H2 adsorbed on Cu2O(100) with 5.6 bridging OH per nm² (a model of copper's native oxide), carrying the product of O-H* + Mo(MeCp)(CO)2(NO) → O-Mo(CO)2(NO)* + MeCpH (1.43 nm² supercell) was studied in rev-vdW-DF2//r²SCAN+rVV10 (remark: not checked against measurements), where its molecular adsorption energy (negative if bound) equals -0.08 eV.
The reaction MoCl5 → MoCl4* + Cl* at a full inhibitor layer of aniline (bound by aniline → C6H6N* + H*; 3.6 per nm²) on CoSi$_2$(111) terminating in a Si-Co-Si sandwich layer, without adsorbates (1.10 nm² supercell) was studied in r²SCAN+rVV10 (remark: not checked against measurements; an unconfirmed saddle), where its transition-state energy (relative to the separated reactants) equals -0.87 eV and its shift of the transition-state energy by the inhibitor (inhibited less uninhibited surface, each at its best site) equals 2.39 eV.
The reaction Hf(NMe2)4 → Hf(NMe2)3* + NMe2* (Hf(NMe2)4 = tetrakis(dimethylamido)hafnium) at a full inhibitor layer of ethanol (bound by EtOH → C2H5O* + ½ H2; 7.8 per nm²) on pristine cubic TaN(100), distorted (A = 1.54 nm², P = 10 Pa) was studied in transition-state theory on rev-vdW-DF2//r²SCAN+rVV10 (remark: not checked against measurements; a structure isn't fully relaxed; from a constrained structure, not a true saddle; its electronic state is in doubt; the final products' energy is unknown; the ideal slab's distortion is peculiar to this cell; the inhibitors move aside, over an unknown barrier; with estimated vibrations), where its log10 of the net rate per site in s⁻¹, ignoring competing reactions (150 °C) equals -59.9, its log10 of the net rate per site in s⁻¹, ignoring competing reactions (250 °C) equals -49.8 and its log10 of the net rate per site in s⁻¹, ignoring competing reactions (350 °C) equals -42.9.
The reaction Ru(tmm)(CO)3 → Ru(tmm)(CO)2* + CO (Ru(tmm)(CO)3 = tricarbonyl(trimethylenemethane)ruthenium) on 4H-SiC(0001) with 1 ML of H (one atop each surface Si) (0.98 nm² supercell) was studied in optB88-vdW//r²SCAN+rVV10 (remark: not checked against measurements; on the hexagonally stacked one of this polytype's two terraces), where its reaction energy (from the separated reactants to the adsorbed products) equals 0.78 eV, its reaction energy (from the separated reactants to the separated products) equals 0.98 eV and its desorption energy of the gaseous product equals 0.20 eV.